Computed values

When PtAu₂InBi (space group P3m1, trigonal) is calculated with r²SCAN+rVV10, the formation enthalpy is 0.03 eV/atom.